Within PET-OMAD-S (machine-learned potential), Sn₂Au₅Pd₃Sr₄Ge₆ in Fmm2 is found to have a shear modulus (Hill average) of 23.52 GPa, a Young's modulus (Hill average) of 64.30 GPa, a highest zone-centre vibration of the computed cell of 209.3 cm⁻¹, an energy of mixing from Sr2Pd4SnGe3 and Sr2Au4SnGe3 in the P-4m2 structure of 3.270 meV/atom, a Poisson's ratio (Hill average) of 0.367 and a longitudinal speed of sound in a polycrystal of 3.498 km/s.

An aluminum dopant on a tin site in Sn₃Cu₁₀ in P6₃/m (substitution level 1/6) was studied in HISS (remark: doubtful), where its density of states within about 0.4 eV of the Fermi level equals 0.165 states/eV per atom.

Neutral antisite arsenic on the aluminum sublattice (site 2 of 2) in ordered AlAs₀.₂₅Sb₀.₇₅ in I4̄2m (simulation box of 32 atoms) was studied in HSE06, where its calculated widest gap near the Fermi level equals 0.472 eV and its calculated gap between filled and empty levels equals 0.472 eV.

Within BEEF-vdW, the (010) facet of Zn₆Ca₅Sr in Cmmm (7.8 Å thick film) (remark: doubtful: it includes the strain energy of another functional's geometry) is found to have a surface energy of 0.7 J/m2.

Within PBEsol+SOC, a neutral missing magnesium atom (site 1 of 3) in NiMg₅O₆ in C2/m (simulation box of 36 atoms) is found to have a net spin moment of the cell of 4.018 μB, a largest spin moment on one atom of 1.211 μB and a largest orbital moment on one atom, in size of 0.106 μB.

A neutral missing carbon atom in Sn₃Ge₄C in P3m1 (32-atom host supercell, chemical potentials taken from the elemental phases) was studied in PBEsol (remark: doubtful), where its defect formation energy equals -2.5 eV.

ZrBaO₃ in Imma was studied in MACE-MPA-0 (machine-learned potential), where its energy of formation equals -3.4 eV/atom. Experimentally, ZrBaO3 (Pm-3m) has a formation enthalpy of -1779.5 kJ/mol (298 K).

BiCaKI₆ in P312 was studied in HSE12s, where its calculated band gap equals 3.7 eV.

An iridium dopant on a rhodium site in Al₃Rh in P4₂/mnm (substitution level 1/8) was studied in r2SCAN, where its substitution energy equals 0.0 eV.

Within HSE06, a neutral In vacancy (6-fold site) in CaMg6In4 in P-6m2 (33-atom cell) is found to have a density of states within about 0.4 eV of the Fermi level of 0.313 states/eV per atom.

Within PBEsol, a vanadium dopant on a cadmium site in CdAs₂ in I4₁22 (substitution level 1/16) (remark: doubtful: the moment doesn't fit the electron count, so bands are partly filled on this k-mesh) is found to have a calculated widest gap near the Fermi level of 0.249 eV and a calculated gap between filled and empty levels of 0.000 eV. As measured, undoped CdAs2 (I4122) has a band gap of 1.0 eV (298 K).

Within PBEsol, CoFeCr₆B₄ in Amm2 is found to have a mean distance from Co to its 15 nearest neighbours of 2.479 Å.